Simulation summary

- LaRuSn2 [Cmcm]: r²SCAN imaginary part of the interband dielectric function at 3 eV 15, imaginary part of the interband dielectric function at 5 eV 11
- Sc2AlSn2 [No. 71]: r²SCAN free-carrier plasma energy without interband screening 4.41 eV, minimum unscreened plasma energy over polarizations 2.82 eV, lowest plasmon energy 13.96 eV, solar-weighted absorptance of an optically thick sample 45 %, T_lum (film thickness 10 nm) 27 %, spectral width of the hyperbolic regime 0.00 eV
- Sr3Pd4As4 [No. 71]: r²SCAN imaginary part of the interband dielectric function at 3 eV 6.7, imaginary part of the interband dielectric function at 5 eV 6.2
- CdNiF6 [No. 148]: r²SCAN+U electron effective mass for density of states calculations 15 m_e, Nc at 300 K 1.5e+21 cm⁻³, energy separation to the next conduction band 0.10 eV, hole effective mass 4.2 m_e, mdh* 10 m_e, Nv at 300 K 8.3e+20 cm⁻³
- CaSc2Pt2 [No. 139]: r²SCAN smallest platinum–platinum separation d_min 2.65 Å, nearest-neighbour Sc–Pt distance 2.70 Å, nearest-neighbour Ca–Pt distance 3.39 Å
- Pd3AuIn [No. 63]: r²SCAN DOS(EF) 0.41 per eV per atom
- TbYNBr3 [No. 12]: r²SCAN+rVV10 shifted to the HSE06 gap (remark: 4f levels left out) threshold energy for direct absorption of 1 per micrometer 3.29 eV, calculated optical absorption onset relative to Eg 0.52 eV, threshold energy for direct absorption of 10 per micrometer 4.92 eV, direct optical absorption coefficient α at λ = 589 nm 0.00 per μm, ideal PCE at 0.5 μm absorber thickness (direct transitions only) 1.6 %
- Ca3RhBi3 [No. 12]: r²SCAN+rVV10 average volume per atom 28.0 A^3/atom
- (NH4)2CO3·H2O [No. 62]: r²SCAN+rVV10 shifted to the HSE06 gap threshold energy for direct absorption of 1 per micrometer 7.36 eV, calculated optical absorption onset relative to Eg 1.25 eV, threshold energy for direct absorption of 10 per micrometer 8.16 eV, direct optical absorption coefficient α at λ = 589 nm 0.00 per μm, ideal PCE at 0.5 μm absorber thickness (direct transitions only) 0.0 %
- SmNi2B2 [No. 15]: r²SCAN B quadrupolar coupling constant CQ (absolute value) 0.803 MHz, highest B NQR frequency 0.422 MHz
- Hf4ZrPd [No. 123]: r²SCAN imaginary part of the interband dielectric function at 3 eV 13, imaginary part of the interband dielectric function at 5 eV 8.4
- LiScS2 [No. 166]: r²SCAN+SOC Eg (r2SCAN+SOC) 1.84 eV
- Ce4ZrO10 [No. 166]: r²SCAN average volume per atom 12.9 A^3/atom
- Sr6Ag5In [No. 71]: r²SCAN Sr 4d contribution to N(EF) in states per eV per Sr atom 0.83, Ag 4d contribution to N(EF) in states per eV per Ag atom 0.036, In 5s contribution to N(EF) in states per eV per In atom 0.031, In 5p contribution to N(EF) in states per eV per In atom 1.02
- BaCoNiP2 [No. 119]: r²SCAN heat of formation -0.86 eV/atom
- Mn3TiO8 [No. 186]: r²SCAN+U shifted to the HSE06 gap n∞ 2.47, high-frequency relative permittivity 6.12, n at 589 nm 2.62, optical birefringence (λ → ∞) 0.132, birefringence Δn at 589 nm 0.142, Abbe value 13
- TiBiH [No. 129]: r²SCAN+rVV10 Ti atomic magnetic moment μ(Ti) 0.08 μ_B
- NaTl3Np3S8 [No. 166]: r²SCAN+rVV10 shifted to the HSE06 gap ordinary refractive index at 589 nm 2.86, refractive index for 589 nm light polarised parallel to the c-axis 2.68
- CaIrSi2 [No. 63]: r²SCAN reflectivity at 450 nm 41 %, reflectivity at 550 nm 45 %, reflectivity at 633 nm 46 %, reflectivity at 650 nm 46 %
- La2CuAu [Pmn21]: r²SCAN reflectivity at 450 nm 46 %, reflectivity at 550 nm 56 %, reflectivity at 633 nm 63 %, reflectivity at 650 nm 63 %
- La2MgO2Se2 [No. 115]: r²SCAN shifted to the HSE06 gap n∞ 2.26, high-frequency relative permittivity 5.09, n at 589 nm 2.35, optical birefringence (λ → ∞) 0.062, birefringence Δn at 589 nm 0.074, Abbe value 18
- La2Cu4AlGe3 [No. 115]: r²SCAN nearest-neighbour Cu–Ge distance 2.46 Å, nearest-neighbour Cu–Al distance 2.50 Å, nearest-neighbour La–Ge distance 3.19 Å
- V6ZnGa [No. 38]: r²SCAN V 3d contribution to N(EF) in states per eV per V atom 0.86, Zn 3d contribution to N(EF) in states per eV per Zn atom 0.024, Ga 4s contribution to N(EF) in states per eV per Ga atom 0.021, Ga 4p contribution to N(EF) in states per eV per Ga atom 0.23
- HfTiCSb [P63mc]: r²SCAN 5d-projected electron count per Hf site in the occupied bands 3.1, 3d-projected electron count per Ti site in the occupied bands 2.9, Ti 3d-band center vs. EF (occupied states) -2.48 eV, 2p-projected electron count per C site in the occupied bands 3.4, C 2p-band center vs. EF (occupied states) -3.65 eV, 5s-projected electron count per Sb site in the occupied bands 1.6